First-principles data

[OFR2] C4BiSbO6 (Cm) (remark: doubtful: it includes the strain energy of another functional's geometry): energy of mixing from C2BiO3 and C2SbO3 in the C2/m structure = 2.721 meV/atom